Simulation summary

We ran DFT-LDA on Au8Sn2SiGeSb4 (C2/m) (remark: doubtful: it includes the strain energy of another functional's geometry) and found that its energy of mixing from Au4SnGeSb2 and Au4SnSiSb2 in the Imma structure is 0.172 meV/atom.